{"compound": "orthorhombic CrYO3(001)", "system": "thickness t = 7.8 Å", "method": "LDA", "remark": "not the ground state", "ionization potential [eV]": 4.22}
{"compound": "Ni2CaAs2(100)", "space_group": "I4/mmm, #139", "system": "thickness t = 6.2 Å", "method": "PW91", "density of states N(E) averaged over approximately EF ± 0.2 eV [states/eV per atom]": 0.569}
{"compound": "WSTe", "space_group": "Cm", "system": "sheet, 2 layers", "method": "PBE+D3(BJ)", "mean distance to the closest neighbouring atom [Å]": 2.505, "out-of-plane distance between the outermost atoms [Å]": 10.66, "average interlayer distance d [Å]": 6.797}
{"compound": "MgSiTe3", "space_group": "R3m, #160", "method": "rev-vdW-DF2", "density of states N(E) averaged over approximately EF ± 0.2 eV [states/eV per atom]": 0.492}